Simulation summary

## regular O atom near the interface of SiO2 on Si0.75Ge0.25(001) strained to Si, 0.5 Å into the amorphous SiO2 from interface 1, total charge +1, reaction: H in a bond of the channel → H on the interface's O
HISS results
remark: one path at one site in one model; the reactants have a lower arrangement; not checked against measurements
forward barrier: 1.60 eV
reaction energy (final less initial state): 0.11 eV

## V_O near the SiO₂/GaN interface on the polar faces of GaN, 3.0 Å into the amorphous SiO2 from interface 1, the Ga face, (0001), of GaN against SiO2, total charge 0, reaction: Si-Si + H2O → Si-OH + H-Si
RPBE results
remark: one path at one site in one model; may include a change elsewhere in the stack; not checked against measurements
forward barrier: 0.98 eV
reverse barrier: 1.84 eV
reaction energy (final less initial state): -0.86 eV

## As_2O≡Ga• centre near the interface of Al₂O₃ on cation-terminated In₀.₅Ga₀.₅As(001), 0.5 Å into the In0.5Ga0.5As from interface 1, the upper cation-terminated (001) face of In0.5Ga0.5As against Al2O3, total charge 0, reaction: Ga-H → H in one of that atom's back bonds
hybrid DFT (HSE06) results
remark: one path at one site in one model; the bonds that change differ from those named; not checked against measurements
forward barrier: 1.40 eV
reverse barrier: 0.10 eV
reaction energy (final less initial state): 1.30 eV

## near-interface Si dangling bond with three O back-bonds at SiO₂/Si(001), 3.1 Å into the amorphous SiO2 from interface 1, total charge 0, reaction: Si• + HCl → Si-Cl + H
DFT (r2SCAN) results
remark: one path at one site in one model; not checked against measurements
forward barrier: 0.45 eV
reverse barrier: 0.75 eV
reaction energy (final less initial state): -0.30 eV

## N vacancy in the interfacial region of pseudomorphic Al₀.₂₅Ga₀.₇₅N on GaN(0001), 3.5 Å into the Al0.25Ga0.75N from interface 1, the Ga face, (0001), of GaN against Al0.25Ga0.75N, total charge +2, reaction: H in the N vacancy → the vacancy + H on a nearby anion
hybrid DFT (HSE06) results
remark: one path at one site in one model; not checked against measurements
forward barrier: 2.25 eV
reverse barrier: 0.87 eV
reaction energy (final less initial state): 1.38 eV

## threefold-coordinated Ge atom with one dangling bond and three Ge neighbours, near the interface between Al₂O₃ and Ge(001), 0.7 Å into the Ge from interface 1, the upper (001) face of Ge against Al2O3, total charge 0, reaction: Ge-H → bare Ge + H on a nearby anion
RPBE results
remark: one path at one site in one model; not checked against measurements
forward barrier: 0.00 eV
reverse barrier: 1.29 eV
reaction energy (final less initial state): -1.29 eV

## an As dangling bond (backed by three Ga) near the interface of HfO2 on GaAs(110), 1.2 Å into the GaAs from interface 2, the lower (110) face of GaAs against HfO2, total charge 0, reaction: As• + H2O → As-OH + H
DFT (r2SCAN) results
remark: one path at one site in one model; the released atom ends up bonded, not free; an end point may not be fully relaxed; more than one step, with one saddle converged; the path dips below its start; not checked against measurements
forward barrier: 2.02 eV

## O vacancy near the amorphous Al₂O₃/β-Ga₂O₃(-201) interface, 1.0 Å into the amorphous Al2O3 from interface 2, total charge 0, reaction: the O vacancy + H2 → 2 H on its cations
hybrid DFT (HSE06) results
remark: one path at one site in one model; not checked against measurements
forward barrier: 1.07 eV
reverse barrier: 2.89 eV
reaction energy (final less initial state): -1.82 eV

## V_O defect in the interface region of a-La₂O₃ on a-SiO₂, 2.4 Å into the amorphous La2O3 from interface 1, total charge 0, reaction: the O vacancy + H2 → 2 H on its cations
HISS results
remark: one path at one site in one model; the start was held apart, and is no minimum; a doubtful saddle; no saddle lies above both ends; a lower spin state wasn't relaxed; not checked against measurements
forward barrier: 0.00 eV

## three-coordinated Si bonded to one Ge, one O and one Si near the interface of HfO₂/SiO₂ on Si₀.₅Ge₀.₅(001) biaxially strained to Si, 0.4 Å into the Si0.5Ge0.5 from interface 4, the lower (001) face of Si0.5Ge0.5 against SiO2, total charge 0, reaction: Si• + H2O → Si-OH + H
DFT (r2SCAN) results
remark: one path at one site in one model; the released atom ends up bonded, not free; more than one step, with one saddle converged; not checked against measurements
forward barrier: 1.38 eV
reverse barrier: 1.62 eV

## model 2 of the a-HfO₂/a-SiO₂ interface with a nearby oxygen vacancy, 1.0 Å into the amorphous HfO2 from interface 1, total charge 0, reaction: the O vacancy + H2 → 2 H on its cations
DFT (r2SCAN) results
remark: one path at one site in one model; the H2 is bound to the site; the start is hardly a minimum; not checked against measurements
forward barrier: 0.02 eV
reaction energy (final less initial state): -1.28 eV

## threefold-coordinated Ge atom with one dangling bond and three Ge neighbours, near the interface between GeO₂ and Ge(001), 0.9 Å into the Ge from interface 1, total charge 0, reaction: Ge-F + H2O → Ge-OH + HF
HISS results
remark: one path at one site in one model; an end point may not be fully relaxed; HSE06 and r2SCAN have different tops; not checked against measurements
forward barrier: 0.80 eV
reverse barrier: 0.69 eV